r²SCAN gives a freestanding 0.46 nm thick membrane with (111) surface orientation, made of Mo [Im-3m, no. 229] (conduction along [10-1] at 300 K, 5 atomic planes thick) (remark: not checked against measurements; very sensitive to the Fermi level) a ballistic conductance per unit width at E − EF = -0.2 eV of 3.68 G₀/nm, a ballistic conductance per unit width at E − EF = -0.1 eV of 4.26 G₀/nm, a ballistic conductance per unit width at E − EF = +0.1 eV of 1.02 G₀/nm and a ballistic conductance per unit width at E − EF = +0.2 eV of 1.26 G₀/nm.
r²SCAN gives a freestanding 3.06 nm thick membrane with (110) surface orientation, made of Au [Fm-3m, no. 225] (conduction along [001] at 300 K, 21 atomic planes thick) (remark: not checked against measurements) a ballistic conductance per unit width at E − EF = -0.2 eV of 28.3 G₀/nm, a ballistic conductance per unit width at E − EF = -0.1 eV of 29.0 G₀/nm, a ballistic conductance per unit width at E − EF = +0.1 eV of 29.9 G₀/nm and a ballistic conductance per unit width at E − EF = +0.2 eV of 29.7 G₀/nm.
r²SCAN gives a free-standing 0.43 nm thick (0001) film of WC [P-6m2] (3 atomic layers, both faces W-terminated, 300 K, current along [1-100]) (remark: not checked against measurements) a ballistic conductance per unit width at E − EF = -0.2 eV of 2.77 G₀/nm, a ballistic conductance per unit width at E − EF = -0.1 eV of 2.73 G₀/nm, a ballistic conductance per unit width at E − EF = +0.1 eV of 2.87 G₀/nm and a ballistic conductance per unit width at E − EF = +0.2 eV of 4.51 G₀/nm.
PBEsol + non-self-consistent spin-orbit coupling on rescaled r²SCAN geometries gives a freestanding 1.11 nm thick membrane with (111) surface orientation, made of Ir [Fm-3m, no. 225] (5 atomic planes, ordered array of 7.8 Cl adatoms per nm² on the upper surface, at 300 K, current flow in the [1-21] direction) (remark: not checked against measurements; the adsorbed atoms are so close that they probably repel and overlap) a ballistic conductance divided by width (Gb/W) of 20.9 G₀/nm, an area-normalized ballistic conductance of 1.46 ×10¹⁵ S/m², a ballistic conductance per unit area relative to bulk of 0.761, a conductivity normalised by its bulk value at the same constant τ of 0.513 and a ballistic conductance relative to the clean film along the same crystal direction of 0.851.
PBEsol on rescaled r²SCAN geometries predicts that a freestanding 1.7 nm thick membrane with (100) surface orientation, made of CuAl2 [I4/mcm, no. 140] ([010] transport at 300 K, 17-atomic-layer slab with two Al-terminated surfaces, each cleaved 1.09 Å above the underlying Al layer) (remark: not checked against measurements) has a ballistic conductance per unit width at E − EF = -0.2 eV of 17.2 G₀/nm, a ballistic conductance per unit width at E − EF = -0.1 eV of 17.1 G₀/nm, a ballistic conductance per unit width at E − EF = +0.1 eV of 18.5 G₀/nm and a ballistic conductance per unit width at E − EF = +0.2 eV of 18.8 G₀/nm.
r²SCAN predicts that a free-standing 1.11 nm thick (0001) film of MoP [P-6m2] (7 atomic layers, both faces Mo-terminated, 300 K, current along [11-20]) (remark: not checked against measurements) has a ballistic conductance per unit width at E − EF = -0.2 eV of 11.5 G₀/nm, a ballistic conductance per unit width at E − EF = -0.1 eV of 10.3 G₀/nm, a ballistic conductance per unit width at E − EF = +0.1 eV of 6.70 G₀/nm and a ballistic conductance per unit width at E − EF = +0.2 eV of 8.30 G₀/nm.
r²SCAN gives a freestanding 0.76 nm thick membrane with (110) surface orientation, made of Cu [Fm-3m, no. 225] (6 atomic planes, ordered array of 5.5 N adatoms per nm² on the upper surface, at 300 K, current flow in the [1-10] direction) (remark: not checked against measurements; the adsorbed layer is unstable against desorbing as molecules) a ballistic conductance per unit width at E − EF = -0.2 eV of 5.88 G₀/nm, a ballistic conductance per unit width at E − EF = -0.1 eV of 4.96 G₀/nm, a ballistic conductance per unit width at E − EF = +0.1 eV of 4.29 G₀/nm and a ballistic conductance per unit width at E − EF = +0.2 eV of 5.62 G₀/nm.
PBEsol on rescaled r²SCAN geometries gives a freestanding 2.28 nm thick membrane with (100) surface orientation, made of Rh [Fm-3m, no. 225] (conduction along [001] at 300 K, 12 atomic planes thick) (remark: not checked against measurements) a ballistic conductance divided by width (Gb/W) of 56.4 G₀/nm, an area-normalized ballistic conductance of 1.93 ×10¹⁵ S/m², a ballistic conductance per unit area relative to bulk of 0.804 and a conductivity normalised by its bulk value at the same constant τ of 0.620.
PBEsol on rescaled r²SCAN geometries gives a freestanding 0.69 nm thick membrane with (111) surface orientation, made of TiAl [P4/mmm, no. 123] (3-atomic-layer film at 300 K, current flow parallel to [11-2], indexed in the four-atom cell setting) (remark: not checked against measurements; functionals differ widely on its moments; another spin state competes) a ballistic conductance per unit width at E − EF = -0.2 eV of 4.38 G₀/nm, a ballistic conductance per unit width at E − EF = -0.1 eV of 4.88 G₀/nm, a ballistic conductance per unit width at E − EF = +0.1 eV of 6.52 G₀/nm and a ballistic conductance per unit width at E − EF = +0.2 eV of 6.37 G₀/nm.
PBEsol + non-self-consistent spin-orbit coupling on rescaled r²SCAN geometries predicts that a freestanding 1.18 nm thick membrane with (001) surface orientation, made of NbAs [I41md, no. 109] (8 atomic planes, different top and bottom terminations (top: Nb), ordered array of 8.3 F adatoms per nm² on the upper surface, at 300 K, current flow in the poorer-conducting in-plane ⟨100⟩ direction) (remark: not checked against measurements) has a ballistic conductance divided by width (Gb/W) of 3.76 G₀/nm, an area-normalized ballistic conductance of 0.249 ×10¹⁵ S/m², a ballistic conductance per unit area relative to bulk of 5.37 and a conductivity normalised by its bulk value at the same constant τ of 3.51.
r²SCAN predicts that a freestanding 2.35 nm thick membrane with (0001) surface orientation, made of Ru [P63/mmc, no. 194] (conduction along [11-20] at 300 K, 11 atomic planes thick) (remark: not checked against measurements) has a ballistic conductance divided by width (Gb/W) of 45.7 G₀/nm, an area-normalized ballistic conductance of 1.51 ×10¹⁵ S/m², a ballistic conductance per unit area relative to bulk of 1.03 and a conductivity normalised by its bulk value at the same constant τ of 0.925.
RPBE on rescaled r²SCAN geometries gives a freestanding 2.33 nm thick membrane with (100) surface orientation, made of TiN [Fm-3m, no. 225] (conduction along [001] at 300 K, 11 atomic planes thick) (remark: not checked against measurements) a ballistic conductance divided by width (Gb/W) of 33.0 G₀/nm, an area-normalized ballistic conductance of 1.09 ×10¹⁵ S/m², a ballistic conductance per unit area relative to bulk of 0.991 and a conductivity normalised by its bulk value at the same constant τ of 0.931.
RPBE on rescaled r²SCAN geometries gives a free-standing 0.68 nm thick (110) film of MoSi2 [I4/mmm] (3 atomic layers, with 5.6 H atoms/nm² adsorbed in an ordered layer on the top face, 300 K, current along [1-10]) (remark: not checked against measurements) a ballistic conductance per unit width at E − EF = -0.2 eV of 5.12 G₀/nm, a ballistic conductance per unit width at E − EF = -0.1 eV of 3.69 G₀/nm, a ballistic conductance per unit width at E − EF = +0.1 eV of 3.47 G₀/nm and a ballistic conductance per unit width at E − EF = +0.2 eV of 4.27 G₀/nm.
PBEsol on rescaled r²SCAN geometries predicts that a free-standing 1.89 nm thick (110) film of RhAl [Pm-3m] (9 atomic layers, 300 K, current along [001]) (remark: not checked against measurements) has a ballistic conductance per unit width at E − EF = -0.2 eV of 12.5 G₀/nm, a ballistic conductance per unit width at E − EF = -0.1 eV of 12.6 G₀/nm, a ballistic conductance per unit width at E − EF = +0.1 eV of 13.5 G₀/nm and a ballistic conductance per unit width at E − EF = +0.2 eV of 14.1 G₀/nm.
PBEsol on rescaled r²SCAN geometries gives a free-standing 3.07 nm thick (111) film of Al3Sc [Pm-3m] (13 atomic layers, with 3.5 H atoms/nm² adsorbed in an ordered layer on the top face, 300 K, current along [1-21]) (remark: not checked against measurements) a ballistic conductance divided by width (Gb/W) of 14.3 G₀/nm, an area-normalized ballistic conductance of 0.362 ×10¹⁵ S/m², a ballistic conductance per unit area relative to bulk of 0.638, a conductivity normalised by its bulk value at the same constant τ of 0.447 and a ballistic conductance relative to the clean film along the same crystal direction of 0.980.
r²SCAN predicts that a freestanding 0.68 nm thick membrane with (100) surface orientation, made of Mo3Al [Pm-3n, no. 223] (transport at 300 K along the in-plane <100> axis of higher resistivity, slab of 5 atomic layers ending in Al/Mo planes on both sides) (remark: not checked against measurements; magnetic here, unlike the bulk, perhaps spuriously; functionals differ widely on its moments) has a ballistic conductance per unit width at E − EF = -0.2 eV of 6.91 G₀/nm, a ballistic conductance per unit width at E − EF = -0.1 eV of 6.31 G₀/nm, a ballistic conductance per unit width at E − EF = +0.1 eV of 5.71 G₀/nm and a ballistic conductance per unit width at E − EF = +0.2 eV of 6.09 G₀/nm.
PBEsol + non-self-consistent spin-orbit coupling on rescaled r²SCAN geometries predicts that a freestanding 1.19 nm thick membrane with (111) surface orientation, made of Ag [Fm-3m, no. 225] (conduction along [1-21] at 300 K, 5 atomic planes thick) (remark: not checked against measurements) has a ballistic conductance divided by width (Gb/W) of 13.0 G₀/nm, an area-normalized ballistic conductance of 0.863 ×10¹⁵ S/m², a ballistic conductance per unit area relative to bulk of 0.974 and a conductivity normalised by its bulk value at the same constant τ of 0.954.
PBEsol + non-self-consistent spin-orbit coupling on rescaled r²SCAN geometries gives a freestanding 1.83 nm thick membrane with (111) surface orientation, made of W [Im-3m, no. 229] (conduction along [1-21] at 300 K, 20 atomic planes thick) (remark: not checked against measurements) a ballistic conductance divided by width (Gb/W) of 8.68 G₀/nm, an area-normalized ballistic conductance of 0.369 ×10¹⁵ S/m², a ballistic conductance per unit area relative to bulk of 0.430 and a conductivity normalised by its bulk value at the same constant τ of 0.199.
GGA-PBEsol predicts that a freestanding 0.39 nm thick membrane with (100) surface orientation, made of Pt [Fm-3m, no. 225] (conduction along [001] at 300 K, 2 atomic planes thick) (remark: not checked against measurements) has a ballistic conductance per unit width at E − EF = -0.2 eV of 6.00 G₀/nm, a ballistic conductance per unit width at E − EF = -0.1 eV of 6.79 G₀/nm, a ballistic conductance per unit width at E − EF = +0.1 eV of 9.16 G₀/nm and a ballistic conductance per unit width at E − EF = +0.2 eV of 9.00 G₀/nm.
RPBE on rescaled r²SCAN geometries gives a free-standing 1.23 nm thick (111) film of CoSi2 [Fm-3m] (12 atomic layers, both faces Si-terminated and cut 0.77 Å above the next Co layer, 300 K, current along [10-1]) (remark: not checked against measurements) a ballistic conductance per unit width at E − EF = -0.2 eV of 13.5 G₀/nm, a ballistic conductance per unit width at E − EF = -0.1 eV of 13.5 G₀/nm, a ballistic conductance per unit width at E − EF = +0.1 eV of 11.7 G₀/nm and a ballistic conductance per unit width at E − EF = +0.2 eV of 9.84 G₀/nm.
PBEsol on rescaled r²SCAN geometries predicts that a free-standing 1.07 nm thick (001) film of TiSi2 [Fddd] (with a the shortest axis and c the longest, 5 atomic layers, with 5.1 O atoms/nm² adsorbed in an ordered layer on the top face, 300 K, current along [1-10]) (remark: not checked against measurements) has a ballistic conductance per unit width at E − EF = -0.2 eV of 5.29 G₀/nm, a ballistic conductance per unit width at E − EF = -0.1 eV of 5.62 G₀/nm, a ballistic conductance per unit width at E − EF = +0.1 eV of 5.28 G₀/nm and a ballistic conductance per unit width at E − EF = +0.2 eV of 5.97 G₀/nm.
PBEsol + non-self-consistent spin-orbit coupling on rescaled r²SCAN geometries gives a freestanding 1.06 nm thick membrane with (110) surface orientation, made of IrAl [Pm-3m, no. 221] (5 atomic planes, ordered array of 7.9 N adatoms per nm² on the upper surface, at 300 K, current flow in the [1-10] direction) (remark: not checked against measurements) a ballistic conductance per unit width at E − EF = -0.2 eV of 6.90 G₀/nm, a ballistic conductance per unit width at E − EF = -0.1 eV of 6.62 G₀/nm, a ballistic conductance per unit width at E − EF = +0.1 eV of 5.08 G₀/nm and a ballistic conductance per unit width at E − EF = +0.2 eV of 4.47 G₀/nm.
PBEsol on rescaled r²SCAN geometries predicts that a freestanding 0.63 nm thick membrane with (110) surface orientation, made of RuAl [Pm-3m, no. 221] (3 atomic planes, ordered array of 7.9 Cl adatoms per nm² on the upper surface, at 300 K, current flow in the [001] direction) (remark: not checked against measurements; functionals differ widely on its moments; the adsorbed atoms are so close that they probably repel and overlap) has a ballistic conductance per unit width at E − EF = -0.2 eV of 9.16 G₀/nm, a ballistic conductance per unit width at E − EF = -0.1 eV of 8.08 G₀/nm, a ballistic conductance per unit width at E − EF = +0.1 eV of 7.02 G₀/nm and a ballistic conductance per unit width at E − EF = +0.2 eV of 6.03 G₀/nm.
RPBE on rescaled r²SCAN geometries gives a freestanding 0.48 nm thick membrane with (111) surface orientation, made of Nb [Im-3m, no. 229] (conduction along [1-21] at 300 K, 5 atomic planes thick) (remark: not checked against measurements) a ballistic conductance divided by width (Gb/W) of 3.95 G₀/nm, an area-normalized ballistic conductance of 0.635 ×10¹⁵ S/m², a ballistic conductance per unit area relative to bulk of 0.344 and a conductivity normalised by its bulk value at the same constant τ of 0.199.